DFT results

crystal; system; method; shortest Sc-Ru distance from the solute [Å]; Bader charge of solute Sc [e]; magnetic moment of the Sc solute (Hirshfeld) [Bohr magnetons]; Voronoi volume of the Sc solute [Å3]
Sc solute at the (11-21)[1-100] symmetrical tilt grain boundary in hcp Ru; most favorable segregation site, 1 solute per 0.84 nm²; r2SCAN; 2.59; 1.49; 0.00; 14.6